Calculated properties

compound; space group; case; functional; remark; result; measured
K2Bi2Ti3O10; Aea2; -; r²SCAN+rVV10; -; "m*_DOS,e 2.92 m₀; density of states effective mass of holes mdh 10.89 m₀; closest approach in energy of the next band to the lowest conduction band in the vicinity of the CBM 0.00 eV; smallest principal value of the conduction-band effective mass tensor 0.87 m₀; splitting between the spin-up and spin-down conduction band minima 0.00 eV; energy of the next band above the CBM at the same k-point, relative to the CBM 0.00 eV"; -
chalcopyrite-type zinc germanium phosphide; -; -; HSE06+D3; -; "computed minimum direct band gap 1.97 eV; computed band gap in the presence of spin-orbit coupling 1.86 eV; D_calc 4.28 g/cm^3; E_hull (compound itself excluded from the hull) -50 meV atom⁻¹"; smallest direct gap 2.37 eV (chalcopyrite, 300 K, A transition, pseudodirect material), band gap 2.2 eV, density 4.146 g/cm³ (single crystal)
Cu(HCO3)(NO3); Pmn21; -; r²SCAN+U+rVV10; -; net magnetic moment μ 0.0 μ_B/atom; -
Ti11Si6Te2; Cmce; -; r2SCAN meta-GGA; -; volume per atom 16 Å3/atom; -
CaNiO3; Pnma; -; r2SCAN meta-GGA; -; E_f -1.8 eV/atom; -
TlGaO3; Pnma; -; r2SCAN meta-GGA; -; bulk modulus 188 GPa; -
SrPt2O5; P42/mnm; -; r2SCAN meta-GGA; -; "D_calc 9.27 g/cm^3; E_hull (compound itself excluded from the hull) 77 meV atom⁻¹; cohesion energy 4.67 eV/atom"; -
ScZr3C3; C2/m; -; r²SCAN+rVV10; -; "shear modulus G 114 GPa; elastic modulus 276 GPa"; -
Sc3Nb3Os8Sn2; Pm-3m; -; r²SCAN+rVV10; -; computed energy gap 0.0 eV; -
Li4Bi2WO10; Pc; -; r²SCAN+U; -; volume per atom 12 Å3/atom; -
Cs4Li3MgSbTe3; C2/m; -; HSE06+D3; -; "computed minimum direct band gap 2.26 eV; computed band gap in the presence of spin-orbit coupling 1.99 eV; D_calc 4.59 g/cm^3; E_hull (compound itself excluded from the hull) 22 meV atom⁻¹"; -
Y3Ru2In (132); Cmcm; -; r²SCAN+rVV10; -; work function φ 3.4 eV; -
LiMg3InTeSe4; P1; -; r²SCAN+rVV10; -; computed energy gap 2.6 eV; -
HfRe; Fd-3m; -; GGA-PBEsol; -; bulk modulus 229 GPa; -
Ca2PbF6; Pnma; -; r²SCAN+rVV10; -; "elongation of the equilibrium crystal shape 1.11; particle flatness (Wulff model) 1.11; relative area of the most exposed facet family in the Wulff construction 30 %; ⟨γ⟩_Wulff 0.68 J/m^2; 5 nm particle formation energy -3.617 eV/atom; equilibrium crystal shape (ECS) sphericity Ψ 0.94"; -
orthorhombic silicon diselenide; -; -; r²SCAN+rVV10; -; "D_calc 3.68 g/cm^3; E_hull (compound itself excluded from the hull) 15 meV atom⁻¹; cohesion energy 3.90 eV/atom"; "density 3.65 g/cm³; SiSe2 (phase not stated): cohesive energy 3.61 eV per atom (heats of formation)"
InGa7Sb8; F-43m; -; r²SCAN+rVV10; -; E_f -0.2 eV/atom; -
HfTa2C3; P-3m1; -; r2SCAN meta-GGA; -; "shear modulus G 226 GPa; elastic modulus 545 GPa"; -
BaIrF6 (barium hexafluoroiridate(IV)); R-3; -; r2SCAN meta-GGA; the magnetic order is undecided; net magnetic moment μ 0.1 μ_B/atom; -
Ni2V2O7; P21/c; (001) surface; r²SCAN+U; -; surface energy γ 0.9 J/m^2; -
ZrTi3O8; Pca21; -; r2SCAN meta-GGA; -; volume per atom 11 Å3/atom; -
ZnGa4As4Te; I-4; neutral vacant Zn site (Va_Zn); r2SCAN meta-GGA; -; total magnetic moment difference (cell with one vacancy minus perfect cell) 0.00 μB; -
chalcopyrite-type LiPN2; -; -; r2SCAN meta-GGA; -; computed energy gap 4.3 eV; -
GeWO4 (20-1); C2/m; against: TiO2; r²SCAN+rVV10; -; "ionisation energy I at the semilocal level 4.36 eV; semilocal EA 4.13 eV"; -